Calculated properties

DFT (PBEsol) run on Y3AlN (Pm-3m, No. 221), under biaxial strain of +1.6% in the (111) plane finished: volume = 22 Å³ per atom
DFT (PBEsol) run on KLi2P (Pmmn, No. 59) finished: elastic Debye temperature = 361.3 K
SevenNet-0 (machine-learned potential) run on HfCu2Al (P63/mmc, No. 194) finished: shear modulus (Hill average) = 35.26 GPa, Young's modulus (Hill average) = 98.08 GPa, elastic constant C11 = 200.2 GPa, elastic constant C12 = 142.3 GPa, elastic constant C13 = 115.9 GPa, elastic constant C33 = 200.4 GPa
r2SCAN+rVV10 run on TaCo2Ni (P4/mmm) finished: density of states within about 0.2 eV of the Fermi level = 0.284 states/eV per atom, mean Fermi velocity = 3.589 10⁵ m/s, spin polarisation near the Fermi level = -84.88 %, largest spin moment on one atom = 0.605 μB